With HSE06 on r²SCAN geometries, we obtain for an O atom (bonded to 2 In and 2 Zn at 2.01 to 2.14 Å) in non-crystalline InGaZnO4 (melt-quench model no. 5, without defects) (remark: such values missed their lab check; a learned potential made the glass) an oxygen-17 quadrupolar coupling C_Q of -3.44 MHz.
Calculations on decohesion between adjacent (110) planes in purple plague (AuAl2) (Fm-3m, no. 225) (fluorite phase, cleavage across a 2.12 Å interlayer gap, exposing gold and aluminum on each face) with r2SCAN meta-GGA yield an unrelaxed separation energy at an opening displacement of 1.4 Å of 2.035 J m⁻², an unrelaxed separation energy at an opening displacement of 1.9 Å of 2.371 J m⁻², an unrelaxed separation energy at an opening displacement of 2.6 Å of 2.559 J m⁻², an unrelaxed separation energy at an opening displacement of 3.6 Å of 2.643 J m⁻² and an ideal work of separation (rigid, fully separated) of 2.669 J m⁻².
Calculations on one impact of a neutral 35 eV Ar atom on F-terminated Si(100)-(2×1) (one F per dimer atom) (incident along the normal, on a line that passes 1.31 Å from Si 2.5 Å below the top and 0.63 Å from Si 3.9 Å below the top, slab at 0 K, depths below the host's highest atom, negative above it) with r²SCAN molecular dynamics (remark: one trajectory, not a mean) yield an instantaneous projectile kinetic energy (t = 1 fs) of 35.02 eV, an instantaneous projectile kinetic energy (t = 6 fs) of 34.94 eV, an instantaneous projectile kinetic energy (t = 11 fs) of 34.55 eV, an instantaneous projectile kinetic energy (t = 16.1 fs) of 33.73 eV, an instantaneous projectile kinetic energy (t = 21.2 fs) of 33.33 eV and an instantaneous projectile kinetic energy (t = 26.3 fs) of 33.32 eV.
With HSE06 hybrid DFT, we obtain for N_O in amorphous In-Ga-Zn-O (In:Ga:Zn = 2:3:1) (O site coordinated by one Ga (1.91 Å), two Zn (1.95, 1.98 Å) and one In (2.20 Å) in the pristine host, Fermi level at CBM, relative to ½N2 and ½O2) (remark: a learned potential made the glass; not checked against measurements, and a related check on crystals missed; one site in one model) an energy of formation for charge state -1 of 3.31 eV.
Calculations on an O atom (bonded to 4 Zn at 1.89 to 2.00 Å) in amorphous ternary oxide containing gallium and zinc in a mole ratio of 1 to 5 (melt-quench model no. 1, without defects) with HSE06 on r²SCAN geometries (remark: such values missed their lab check; a learned potential made the glass) yield an oxygen-17 quadrupolar coupling C_Q of -1.34 MHz.
Calculations on the gas-phase dissociation HfCl2(NMe2) → HfCl(NMe2) + Cl with B2GP-PLYP-D3(BJ)//ωB97X-D3(BJ) (remark: not checked against measurements; the spin-orbit correction may lower a closed shell slightly too much) yield a BDE at 0 K of 5.21 eV.
Calculations on O diffusion along the Σ5 (310)[001] symmetric tilt grain boundary in bcc Mo with DFT (PBEsol) (remark: the same calculation in r2SCAN missed its lab check; the saddle lies below the minimum in this method, so it's no true barrier) yield an activation energy difference relative to bulk diffusion, along the easiest direction of 0.94 eV and an activation energy of the triple product sδD_gb minus that of bulk diffusion (easiest direction) of -1.28 eV.
Calculations on the RhCl2 + H⁻ channel of DEA to gaseous RhHCl2 with PBE0-D3(BJ)//ωB97X-D3(BJ) (remark: not checked against measurements; a ground state's spin is unsure) yield a thermochemical threshold E_th(0 K) of 1.68 eV.
Calculations on the (10-11) surface of Ti5Si3 (P63/mcm) (outer planes as cut: Ti2/Si/Ti/TiSi at depths of 0.0/0.6/0.7/1.0 Å) with r²SCAN+rVV10//rev-vdW-DF2 (remark: not checked against measurements) yield a work function φ of 3.6 eV. Experimentally, Ti5Si3 (P63/mcm) has a work function of 3.71 eV.
With HSE06 hybrid DFT, we obtain for a Rh dopant on a Si site (Rh_Si) in α-silicon nitride (Wyckoff position 6c, coordinated by 4 N at an average distance of 1.74 Å) (remark: this charge state isn't settled) a d_NN(Rh–N) at q = -2 of 2.00 Å, an off-centre displacement of the Rh atom at charge -2 of 0.43 Å, a d_NN(Rh–N) at q = -4 of 2.05 Å, an off-centre displacement of the Rh atom at charge -4 of 0.68 Å, a d_NN(Rh–N) at q = -5 of 2.06 Å and an off-centre displacement of the Rh atom at charge -5 of 0.80 Å.
Calculations on an isolated P⁰–Tl⁰ atom pair (lowest-energy state found, zero impact parameter, as a function of c.m. collision energy) with scalar-relativistic CCSD(T) (remark: not checked against measurements) yield a classical turning point at 300 eV of 0.841 Å and a classical turning point at 1000 eV of 0.599 Å.
Calculations on gaseous GeHEt⁻ (doublet, anion of: ethylhydridogermanium) with ωB97X-D3(BJ) yield a net Hirshfeld charge on the Ge atom of -0.46 e, a partial charge (Hirshfeld) of the lone H on central Ge of -0.17 e, a Hirshfeld charge on the ethyl group of -0.36 e, a Hirshfeld spin on Ge of 0.85, a Hirshfeld spin population of the monatomic H ligand on the central Ge of 0.03 and a spin population (Hirshfeld) of the ethyl fragment of 0.12.
Calculations on P on O's site in bixbyite In2O3 (Ia-3) (net spin 1 μB at charge +2 and 0 μB at charge +1) with DD-r²SCAN (remark: it has rearranged away from the named sites; one charge is never the lowest (negative U); such values missed their lab check) yield an emission bandwidth at 0 K for electron capture by a center of charge +2 of 0.44 eV.
Calculations on the reaction C4H9S* → C4H9* + S* at a full inhibitor layer of butanethiol (bound by BuSH → C4H9S* + ½ H2; 5.7 per nm²) on bare ruthenium(0001) (surface cell area 1.57 nm²) with rev-vdW-DF2//r²SCAN+rVV10 (remark: r2SCAN+rVV10 missed its lab check on layers' densities and losses; the products may lie far above their lowest places) yield an energy change of reaction, with the products still adsorbed of 0.25 eV.
Calculations on Ag at the Σ5 (001) twist grain boundary in fcc Cu (one solute atom per 0.64 nm²) with r2SCAN meta-GGA (remark: this method missed its lab check) yield a solute segregation energy to the lowest-energy site from a substitutional site in bulk Cu (negative if bound) of -0.52 eV.
Calculations on a shorted capacitor of wurtzite Al0.67Sc0.33N (0001) between Al(111) electrodes (8 cation planes thick, ordered alloy with zigzag chains of the rarer cation, fcc Al strained to fit the film, abrupt single-domain model, with 1/3 O added for each outermost cation at its top interface, polarized away from the top interface, planes counted from the interface that the polarization points away from) with r²SCAN+rVV10 (remark: not checked against measurements; an electrode reconstructed) yield an out-of-plane polar displacement of cations relative to anions in cation layer 7 of 0.46 Å and an out-of-plane polar displacement of cations relative to anions in cation layer 8 of 0.51 Å.
With CCSD(T)//ωB97X-D3(BJ), we obtain for the gas-phase dissociative electron attachment e⁻ + HSCH2CH2SH → CH2CH2SH⁻ (as loosely held pieces) + SH (parent molecule: 1,2-ethanedithiol) (remark: not checked against measurements) a thermochemical threshold E_th(0 K) of 1.00 eV.
Calculations on the acid hydrolysis of the B–F bond in [B(OH)3–F]⁻ by H3O⁺ in aqueous solution (dissociative mechanism, 3 additional explicit waters, etchant concentration 1 mol/L) with DLPNO-CCSD(T)/CBS//B3LYP-D4 plus ωB97M-V/SMD solvation (remark: this method missed its lab check; the change with temperature is unreliable) yield a log10 of the Eyring rate constant per bond (s⁻¹) at 80 °C and 1 M etchant of 5.8 and a log10 of the Eyring rate constant per bond (s⁻¹) at 160 °C and 1 M etchant of 5.9.
Calculations on gaseous BCl2(NHtBu) (name: (tert-butylamino)dichloroborane) with PBE0-D3(BJ)//ωB97X-D3(BJ) (remark: not checked against measurements; the ion is at best metastable) yield an anion VDE of 1.17 eV.
Calculations on interstitial O near the a-Al2O3/a-InGaZnO4 interface (within amorphous InGaZnO4, 0.5 Å off interface 1, attached to 1 O in charge state q = +2, to 2 Ga and 1 Zn in charge state q = -2) with r2SCAN meta-GGA (remark: one site in one model; a metastable level in HSE06; the glass itself may hold the carrier; includes a wider rearrangement of the stack; the defect moves or rebonds away from this site; the same calculation in HSE06 missed its lab check) yield a (0/-1) charge transition level above the VBM of amorphous InGaZnO4 of 0.71 eV.
Calculations on the twin boundary in NiSi (MnP-type, twin plane (121)) with r2SCAN meta-GGA (remark: not checked against measurements) yield a GB energy of 1.051 J m⁻² and a V_xs/A of 0.01 Å.
With r²SCAN + a Boltzmann size-effect model, we obtain for intermetallic LaPt (Cmcm, no. 63) ((010) single crystal, transport along [100], fully diffuse surface scattering (p = 0)) (remark: not checked against measurements; its bulk resistivity comes from a calculation that missed its lab check) a resistivity at 295 K for a film thickness of 5 nm of 26.5 uOhm cm, a resistivity at 295 K for a film thickness of 10 nm of 22.9 uOhm cm and a resistivity at 295 K for a film thickness of 20 nm of 21.0 uOhm cm.
With RPBE//r²SCAN+rVV10, we obtain for the etch step *IrBr + *Br → IrBr2(g) (the Ir is an adatom, and takes Br from the terrace) on Ir(111) with 1.0 Br per nm² on its terrace (1.02 nm² cell) (remark: not checked against measurements; the saddle may be that of another motion) an E_a of 0.20 eV and a reverse barrier from the adsorbed products of 0.08 eV.
Calculations on OH⁻ attack on a SiH2(GeH3)-GeH3 cluster representing SiGe with Si–Ge bond rupture in aqueous medium (3 extra explicit H2O, [etchant] = 1 M, associative pathway) with ωB97M-V/SMD//B3LYP-D4 (remark: this method missed its lab check) yield a Gibbs free energy of association of the separated reactants into the reactant complex at 25 °C of 29.2 kJ/mol, a Gibbs free energy change at 25 °C from the separated reactants to transition state 1 (Si-O bond-forming step) of 51.8 kJ/mol, a ΔG for forming the first intermediate, an adduct, from the separate reactants at 25 °C of 23.6 kJ/mol, a ΔG of the second intermediate vs. separated reactants (bond broken, new group bound to the center, 25 °C) of 12.6 kJ/mol, a Gibbs energy ΔG of transition state 3 (hydrogen transfer step) with respect to infinitely separated reactants at 25 °C of 23.4 kJ/mol and a Gibbs free energy change from the separated reactants to the product complex at 25 °C of -60.1 kJ/mol.